DFT results

Compound & Space group & System & Theory & Quadrupole coupling eQVzz/h of ¹⁴N [MHz] & Net spin on the atom (in its Voronoi cell) [electrons] \\
\hline
wurtzite aluminium nitride & P6$_3$mc, #186 & Hf–Li complex (Hf$_{Al}$–Li$_{Al}$), charge +1, spin 1, about Cs symmetry, nucleus: N with 3 Al at 1.89 to 1.91 Å and 1 Li at 2.14 Å, with the most spin, mean of 2 alike & r²SCAN on HSE06 geometries & 5.31 & 0.716 \\
hexagonal boron nitride & - & Al–Al complex (Al$_{B}$–Al$_{B}$), at the measured lattice, charge +1, spin 1/2, about C2 symmetry, nucleus: N with 1 B at 1.41 Å and 2 Al at 1.80 Å, with the most spin & r²SCAN on HSE06 geometries & 3.84 & 0.636 \\